Task: estimate the r2SCAN+rVV10 result for the band of the antisymmetric Si-C stretch of C bonded to four Si (mixed with the rock of SiH3 bonded to C; one mode per cell) at the reacting site after the step SiH4(g) → SiH3* + H* (at the two atoms of one dimer (bare Si and bare C)) on clean Si(001)-2×1 (2.4 nm² cell) (remark: the structure has an imaginary mode, so may not be a minimum; the product may have lower forms).
Answer: average length of the stretching bonds 1.947 angstrom, interatomic force constant along the bond axis, from the Cartesian Hessian 7.9 eV/Å² and relative weight of the specified vibration in the band 46 %

Task: estimate the HSE06-D3(BJ) result for the band of the symmetric Si-C stretch of CH3 bonded to Si (mixed with the symmetric Si-O stretch of O bonded to two Si; one mode per cell) at the reacting site before the step O-SiMe3* + SiCl4 → O-SiCl3* + SiMe3Cl (earlier: SiMe3(NMe2) binds at O-H and loses NMe2 as HNMe2) on (101)-oriented alpha-cristobalite SiO2 with 4.9 Q3 Si-OH surface sites per nm² (1.6 nm² surface cell).
Answer: average length of the stretching bonds 1.861 angstrom

Q: What does rev-vdW-DF2 give for the band of the Si-N stretch of NH bonded to two Si (mixed with the Si-N stretch of NH2 bonded to Si; one mode per cell) at the reacting site after the step N-H* + Hf(NMe2)4 → N-Hf(NMe2)3* + HNMe2 on amorphous Si3N4 with 4.3 NH2/nm² and 4.3 NH/nm² (1.2 nm² surface cell) (remark: one small patch, and a learned potential made the glass; the product may have lower forms)?
A: The average length of the stretching bonds is 1.726 angstrom.

Task: estimate the r2SCAN+rVV10 result for the band of the O-H stretch of hydrogen-bonded OH bonded to two Hf (the lower in wavenumber of 2 such; one mode per cell) at the reacting site after the step O-H* + Si2Cl6 → O-Si(SiCl3)Cl2* + HCl (SiCl3 = trichlorosilyl) on hydroxylated m-HfO2(-111) with 2.3 terminal and 2.3 bridging OH groups per nm² (1.3 nm² surface cell) (remark: the product may have lower forms).
Answer: average length of the stretching bonds 0.990 angstrom, interatomic force constant along the bond axis, from the Cartesian Hessian 36.6 eV/Å² and H···O hydrogen bond distance 1.78 angstrom